{"compound": "KYSiS₄", "space_group": "P2₁, #4", "method": "an estimate of the light of Eu²⁺ (r2SCAN+U ΔSCF, scaled to measurement, and a learned potential's force constants for a structure that it relaxed and DFT didn't)", "predicted 5d → 4f emission energy Eem of Eu²⁺ [eV]": 2.84}
{"compound": "Ti₄NbTe₄", "space_group": "I4/m, #87", "method": "r²SCAN", "net spin moment [μB per atom]": 0.00}
{"compound": "LiY₂Ru", "space_group": "Amm2, #38", "system": "(011) surface", "method": "r2SCAN+rVV10", "E_surf [J m-2]": 0.87}
{"compound": "hexagonal 4H-SiC with Al at a doping level of 10^20.2 cm⁻³ (growth conditions: 2000 °C, anion share 1)", "method": "HSE06 with charged-cell correction", "EA − EV [eV]": 0.213}
{"compound": "TaReO₆", "space_group": "P-1, #2", "system": "treated as non-magnetic", "method": "r2SCAN+rVV10", "mass density [g/cm³]": 7.48, "cohesion energy [eV atom⁻¹]": 6.47}
{"compound": "ThAu₂", "space_group": "P6/mmm, #191", "method": "r²SCAN", "mass density [g/cm³]": 15.24, "energy relative to competing phases [meV/atom]": -62, "cohesion energy [eV atom⁻¹]": 5.04, "N(EF) [per eV per atom]": 0.53}
{"compound": "20 nm film of Ga₁₇In₁₉N₃₆ doped with strontium", "method": "VASP (HSE06 on PBE+U geometries)", "defect level position above Ev [eV]": 0.8015, "energy barrier for electron capture [eV]": 0.0414, "log10 SRH carrier lifetime [s]": -9.50}
{"compound": "S in strained Al₄₂Ga₆N₄₈ (ε = −1%)", "method": "HSE (32% exact exchange)", "energy of formation from the unstrained binaries [meV per cation]": 18}
{"compound": "SrSnS₂", "space_group": "P2₁/c, #14", "method": "r2SCAN+rVV10", "computed electronic band gap [eV]": 1.68}
{"compound": "SrBeSi", "space_group": "P6₃/mmc, #194", "method": "GGA-PBE", "net spin moment [μB per atom]": 0.00}
{"compound": "SrCaSiSe₂S₂", "space_group": "Pnma, #62", "method": "r²SCAN", "mass density [g/cm³]": 3.15, "energy relative to competing phases [meV/atom]": 20, "cohesion energy [eV atom⁻¹]": 4.46}
{"compound": "B(CF₃)Cl₂ at 100 °C", "method": "B3LYP-D3(BJ)", "transition-structure energy on the oxide substrate [eV]": 0.10, "reaction energy (oxide surface) [eV]": -0.77}
{"compound": "Cr³⁺-doped Cs₂NaGaF₆ at 7 GPa", "method": "Our DFT code and PySCF (periodic CASCI)", "²E level [eV]": 1.930, "⁴T_2 vertical excitation energy [eV]": 1.927, "luminescence energy [eV]": 1.503}
{"compound": "CeZrNi₂", "space_group": "Pmmn, #59", "method": "r²SCAN", "remark": "the magnetic order is undecided", "net spin moment [μB per atom]": 0.17}
{"compound": "GdHoAl₆", "space_group": "P-6m2, #187", "method": "r²SCAN", "V/N [A^3/atom]": 19.5}
{"compound": "gallium-doped silicon grown at 1200 °C with a dopant concentration of 10^17 cm⁻³", "method": "VASP (PBEsol with hybrid band edges)", "remark": "in holes, at the solubility limit", "log₁₀(doping limit/cm⁻³)": 20.04}
{"compound": "K₃Ag₃Bi₂", "space_group": "R-3m, #166", "method": "r2SCAN+rVV10", "V/N [A^3/atom]": 31.0}
{"compound": "F–Si₂Ge₁–H film strained by +1.2% with an areal electron density of 1.5×10¹³ cm⁻²", "method": "Our DFT code (LDA, rigid bands)", "bandgap Stark shift [meV]": -62}
{"compound": "BaYbSbH", "space_group": "P4/nmm, #129", "method": "HSE", "computed electronic band gap [eV]": 0.67}
{"compound": "Y₃SbO₇", "space_group": "Cmcm, #63", "method": "r²SCAN", "mass density [g/cm³]": 5.72, "energy relative to competing phases [meV/atom]": -53, "cohesion energy [eV atom⁻¹]": 6.41}
{"compound": "PbSiO4", "space_group": "I41/amd", "method": "r2SCAN+rVV10", "V/N [A^3/atom]": 11.5}
{"compound": "OsIr₃Al₄", "space_group": "I4/mmm, #139", "system": "H at an interstitial site", "method": "r²SCAN", "binding energy of a single interstitial H atom [eV]": -1.07, "excess volume of the cell with one added H atom over the pristine cell [Å3]": 3.5, "ΔM_tot of the cell on adding one H atom [μ_B]": 0.00}
{"compound": "Nb₅CuSn₃", "space_group": "P6₃/mcm, #193", "method": "r²SCAN", "net spin moment [μB per atom]": 0.00}
{"compound": "GaAlSeS₂", "space_group": "P-3m1, #164", "method": "HSE", "computed electronic band gap [eV]": 2.66}